* As$_{4}$BeGe$_{2}$Zn (space group I-4): DFT (PBEsol) ΔE$_{f}$ -0.13 eV per atom
* Sc-Zn-Ga compound ScZn$_{2}$Ga (space group P4/mmm): hybrid DFT (HSE06) ΔE$_{f}$ -0.40 eV per atom
* niobium cobalt silicide Nb$_{2}$CoSi$_{2}$ (space group C2/m): PET-OMat-S (machine-learned potential) ΔE$_{f}$ -0.67 eV per atom
* RhCo5Ni2 (space group Pmmn): hybrid DFT (HSE06) (remark: doubtful: it includes the strain energy of another functional's geometry) ΔE$_{f}$ -0.06 eV per atom
* AsS$_{2}$Sb$_{2}$ (space group C2/m): rev-vdW-DF2 ΔE$_{f}$ -0.26 eV per atom
* strontium calcium iodide Sr$_{2}$CaI$_{6}$ (space group C2/m), 2D form, 1 layer thick: rVV10 ΔE$_{f}$ -1.95 eV per atom
* MoS$_{2}$SeTe$_{5}$VW$_{2}$ (space group P1): HSE06+D3(BJ) (remark: doubtful: it includes the strain energy of another functional's geometry) ΔE$_{f}$ -0.41 eV per atom
* Ru-Sn-Pb compound Ru$_{2}$Sn$_{3}$Pb (space group Fmm2): BLYP ΔE$_{f}$ 0.18 eV per atom
* SrMg2PtSi (space group I4mm): SCAN+rVV10 (remark: doubtful: it includes the strain energy of another functional's geometry) ΔE$_{f}$ -0.70 eV per atom
* BeGeNa$_{2}$Se$_{4}$ (space group I-4): vdW-DF3-opt2 ΔE$_{f}$ -0.79 eV per atom
* cesium potassium nickel chloride CsKNiCl$_{5}$ (space group Imm2): hybrid DFT (HSE06) ΔE$_{f}$ -1.46 eV per atom
* bismuth molybdenum oxide Bi$_{2}$MoO$_{6}$ (space group C2/m): DFT (PBEsol) ΔE$_{f}$ -1.70 eV per atom
* BeMg$_{2}$SeTe$_{2}$ (space group Cm): DFT (PBEsol) ΔE$_{f}$ -0.69 eV per atom
* Sn2HgS3 (space group I4/mmm): r2SCAN+SOC (remark: doubtful: it includes the strain energy of another functional's geometry) ΔE$_{f}$ -0.30 eV per atom
* Ta-Ir compound TaIr$_{5}$ (space group Cmmm): r2SCAN+SOC (remark: doubtful: it includes the strain energy of another functional's geometry) ΔE$_{f}$ -0.45 eV per atom
* CNVZr (space group R-3m): DFT (PBEsol) ΔE$_{f}$ -1.06 eV per atom
* strontium aluminum oxide Sr$_{2}$AlO$_{4}$ (space group I4/mmm): hybrid DFT (HSE06) (remark: doubtful: it includes the strain energy of another functional's geometry) ΔE$_{f}$ -2.60 eV per atom
* calcium palladium aluminum germanide Ca$_{2}$Pd$_{3}$Al$_{4}$Ge (space group P-4m2): WC ΔE$_{f}$ -0.68 eV per atom
* scandium aluminum nitride Sc$_{7}$AlN$_{8}$ (space group R-3m): DFT (LDA) (remark: doubtful: it includes the strain energy of another functional's geometry) ΔE$_{f}$ -2.23 eV per atom
* B$_{7}$N$_{4}$P$_{3}$ (space group Imm2): hybrid DFT (HSE06) (remark: doubtful: it includes the strain energy of another functional's geometry) ΔE$_{f}$ -0.47 eV per atom
* Ba2In2Bi2P (space group C2/m): DFT (r2SCAN) ΔE$_{f}$ -0.73 eV per atom
* Pd-Pt compound PdPt$_{6}$ (space group C2/m): SCAN+rVV10 (remark: doubtful: it includes the strain energy of another functional's geometry) ΔE$_{f}$ -0.02 eV per atom
* As$_{2}$Ca$_{3}$CdN$_{2}$Zn$_{2}$ (space group Pm): PET-MAD-S 1.6 (machine-learned potential) ΔE$_{f}$ -0.80 eV per atom
* Cu-Au-In compound CuAu$_{3}$In$_{8}$ (space group P422): r2SCAN+SOC (remark: doubtful: it includes the strain energy of another functional's geometry) ΔE$_{f}$ -0.16 eV per atom